{"compound": "cubic GaAs", "system": "N_As–V_As center, q = +1", "method": "r2SCAN", "Bader charge of As (one atom 5.9 Å from the defect's centre) [e]": -0.66}
{"compound": "CuAu-I ordered InGaAs2", "space_group": "P-4m2", "system": "Y on Ga's site, In and Ga in alternate (001) planes (the real alloy is mostly random), charge 0", "method": "r2SCAN", "Bader charge of As (mean over 4 atoms 2.7 Å from the defect's centre) [e]": -0.98, "Bader charge of In (mean over 8 atoms 4.2 Å from the defect's centre) [e]": 0.70, "Bader charge of Ga (mean over 4 atoms 4.3 Å from the defect's centre) [e]": 0.69}
{"compound": "wurtzite GaN", "system": "As_N–As_N center, charge +2, atom: As with 4 Ga at 2.31 to 2.49 Å and 1 As at 2.55 Å, part of the defect", "method": "r2SCAN", "Bader charge of As (ground state) [e]": -0.68}